First-principles data

At the PBEsol level, ZnCuPtW in F-43m (remark: doubtful: the cell is unstable against strain in DFT) shows a C11 of 212.3 GPa, a C12 of 231.0 GPa and a C44 of 98.24 GPa.
At the HISS level, ordered Mg<sub>0.25</sub>Hg<sub>0.75</sub>O in P-43m (remark: doubtful: the cell is unstable against strain in DFT) shows a C11 of 126.9 GPa, a C12 of 108.2 GPa and a C44 of -1.06 GPa.
At the PET-OMAD-S (machine-learned potential) level, Ga<sub>2</sub>IrCu in Fm-3m shows a C11 of 142.3 GPa, a C12 of 170.7 GPa and a C44 of 51.53 GPa.
At the EAM (force field) level, PtCuAl in P-3m1 shows a C11 of 168.8 GPa, a C12 of 105.2 GPa, a C13 of 79.56 GPa, a C33 of 196.3 GPa and a C44 of 6.95 GPa.
According to MACE-MPA-0 (machine-learned potential), gold(II) sulfate in I-4 has a C11 of -35.57 GPa, a C12 of 149.7 GPa, a C13 of 22.23 GPa, a C33 of 41.23 GPa and a C44 of 17.07 GPa.
At the MACE-MPA-0 (machine-learned potential) level, Y<sub>2</sub>AsO<sub>2</sub> in I4/mmm shows a C11 of 127.2 GPa, a C12 of 76.28 GPa, a C13 of 34.21 GPa, a C33 of 79.45 GPa and a C44 of -8.35 GPa.
At the MACE-MPA-0 (machine-learned potential) level, CuGaOS in R-3m (remark: doubtful: the cell is unstable against strain in DFT) shows a C11 of 112.9 GPa, a C12 of 130.7 GPa, a C13 of 82.96 GPa, a C33 of 190.5 GPa and a C44 of 24.13 GPa.
According to SevenNet-l3i5 (machine-learned potential), AlTl<sub>2</sub>LiF<sub>6</sub> in Fm-3m has a C11 of 42.50 GPa, a C12 of 48.97 GPa and a C44 of 29.57 GPa.
At the PET-MAD-S 1.6 (machine-learned potential) level, NbTiSb in P4/nmm shows a C11 of 129.1 GPa, a C12 of 136.1 GPa, a C13 of 98.83 GPa, a C33 of 231.3 GPa and a C44 of -18.17 GPa.
According to PBEsol, HgNa<sub>2</sub>SiTe<sub>4</sub> in I-42m has a C11 of 30.29 GPa, a C12 of 25.73 GPa, a C13 of 19.12 GPa, a C33 of 41.50 GPa and a C44 of -4.66 GPa.
According to SevenNet-l3i5 (machine-learned potential), magnesium tellurite molybdate in P312 has a C11 of 152.8 GPa, a C12 of 149.6 GPa, a C13 of 52.16 GPa, a C33 of 110.4 GPa and a C44 of 28.92 GPa.
According to rVV10, MgYNS in R-3m (remark: doubtful: the cell is unstable against strain in DFT) has a C11 of 69.50 GPa, a C12 of 92.75 GPa, a C13 of 20.96 GPa, a C33 of 57.76 GPa and a C44 of 4.34 GPa.
According to PET-OMat-S (machine-learned potential), CuTaGe<sub>2</sub> in P4/nmm has a C11 of 169.4 GPa, a C12 of 171.2 GPa, a C13 of 98.87 GPa, a C33 of 201.8 GPa and a C44 of 72.01 GPa.
According to PBEsol, CuIrTi in I4mm (remark: doubtful: the cell is unstable against strain in DFT) has a C11 of 191.0 GPa, a C12 of 262.5 GPa, a C13 of 163.7 GPa, a C33 of 325.6 GPa and a C44 of 103.5 GPa.
According to PET-OMat-S (machine-learned potential), SnHf<sub>2</sub> in I4/mmm has a C11 of 133.8 GPa, a C12 of 134.3 GPa, a C13 of 69.66 GPa, a C33 of 175.2 GPa and a C44 of 83.65 GPa.
At the PET-OMAD-S (machine-learned potential) level, CuBeSb in R-3m shows a C11 of 81.16 GPa, a C12 of 95.53 GPa, a C13 of 8.71 GPa, a C33 of 76.93 GPa and a C44 of 6.76 GPa.
At the SevenNet-0 (machine-learned potential) level, copper(II) hexafluorotitanate in Fm-3m shows a C11 of 68.69 GPa, a C12 of 91.81 GPa and a C44 of 16.25 GPa.
At the PET-OMat-S (machine-learned potential) level, CdNaKTe<sub>2</sub> in I-4m2 shows a C11 of 36.77 GPa, a C12 of 8.72 GPa, a C13 of 7.14 GPa, a C33 of 29.82 GPa and a C44 of -0.48 GPa.
According to PBEsol, Ba<sub>3</sub>OTe<sub>2</sub> in P-3m1 (remark: doubtful: the cell is unstable against strain in DFT) has a C11 of 40.25 GPa, a C12 of 46.03 GPa, a C13 of 28.20 GPa, a C33 of 62.68 GPa and a C44 of 28.41 GPa.
According to MACE-MPA-0 (machine-learned potential), Al<sub>3</sub>CuAu<sub>2</sub> in P-3m1 (remark: doubtful: the cell is unstable against strain in DFT) has a C11 of 132.5 GPa, a C12 of 103.0 GPa, a C13 of 84.01 GPa, a C33 of 125.8 GPa and a C44 of 1.46 GPa.
According to PBEsol, RbClF2 in R-3m has a C11 of 22.52 GPa, a C12 of 13.02 GPa, a C13 of 13.07 GPa, a C33 of 20.11 GPa and a C44 of -1.26 GPa.
At the PBEsol level, HgNa<sub>2</sub>S<sub>2</sub> in I4/mmm shows a C11 of 43.74 GPa, a C12 of 15.47 GPa, a C13 of 7.44 GPa, a C33 of 73.15 GPa and a C44 of -7.02 GPa.
At the PET-MAD-S 1.6 (machine-learned potential) level, Li<sub>4</sub>Au in I4/mmm shows a C11 of 31.67 GPa, a C12 of 33.15 GPa, a C13 of 21.14 GPa, a C33 of 24.04 GPa and a C44 of 16.75 GPa.
According to rVV10, CdGe2SeTe2 in P3m1 (remark: doubtful: the cell is unstable against strain in DFT) has a C11 of 67.27 GPa, a C12 of 29.25 GPa, a C13 of 15.26 GPa, a C33 of 33.23 GPa and a C44 of -10.15 GPa.
According to PET-OMAD-S (machine-learned potential), AlAgGe in F-43m has a C11 of 78.00 GPa, a C12 of 75.99 GPa and a C44 of -13.17 GPa.
According to SevenNet-0 (machine-learned potential), GaInSSe in R3m has a C11 of 42.24 GPa, a C12 of 44.55 GPa, a C13 of 13.84 GPa, a C33 of 33.14 GPa and a C44 of 3.58 GPa.
At the SevenNet-0 (machine-learned potential) level, Mo<sub>2</sub>ZrB<sub>2</sub> in I4/mmm (remark: doubtful: the cell is unstable against strain in DFT) shows a C11 of 248.5 GPa, a C12 of 259.1 GPa, a C13 of 172.4 GPa, a C33 of 383.0 GPa and a C44 of 66.91 GPa.
According to PBEsol, GaPt<sub>2</sub>V in Fm-3m (remark: doubtful: the cell is unstable against strain in DFT) has a C11 of 141.7 GPa, a C12 of 246.0 GPa and a C44 of 63.06 GPa.
According to MACE-MPA-0 (machine-learned potential), ordered Zn<sub>0.25</sub>Cd<sub>0.75</sub>As<sub>2</sub> in P-3m1 has a C11 of 68.05 GPa, a C12 of 29.87 GPa, a C13 of 34.60 GPa, a C33 of 40.78 GPa, a C44 of -0.42 GPa and a highest Γ-point phonon frequency of the simulation cell of 188.7 1/cm.
According to HSE06, Al<sub>2</sub>PtIr in Fm-3m (remark: doubtful: the cell is unstable against strain in DFT) has a C11 of 48.47 GPa, a C12 of 311.7 GPa and a C44 of 110.5 GPa.
At the PET-OMat-S (machine-learned potential) level, PdTa<sub>2</sub> in I4/mmm (remark: doubtful: the cell is unstable against strain in DFT) shows a C11 of 282.1 GPa, a C12 of 120.4 GPa, a C13 of 153.3 GPa, a C33 of 270.1 GPa and a C44 of 52.17 GPa.
At the PET-OMAD-S (machine-learned potential) level, BiAu<sub>3</sub>S<sub>4</sub> in I-42m shows a C11 of 70.64 GPa, a C12 of 86.56 GPa, a C13 of 74.80 GPa, a C33 of 77.38 GPa and a C44 of 4.27 GPa.